DFT results

Formula, Space group, System, Theory, Remark, Density of states within about 0.2 eV of the Fermi level [states/eV per atom]
LaYPS, R3m, "(11-20) surface, 4.0 Å film", DFT (PBEsol), doubtful, 0.644